Computed values

ordered CaS0.5Se0.5 (P-6m2) by DFT-LDA → theoretical min. direct gap 2.513 eV
Mg5S4Te (R3m) by DFT (PBEsol) → formation energy from the elements -1.3 eV per atom
AlBN2 (Pm), +2.4% biaxial strain in the (001) plane, other dimensions held by rev-vdW-DF2 → energy difference ΔE with respect to the unstrained lattice 13.02 meV per atom, average in-plane normal stress (+ tensile, − compressive) 8.896 GPa
K2SbNbO6 (P4/mmm), at 15 GPa by DFT (PBEsol) → atomic volume 12 Å3/atom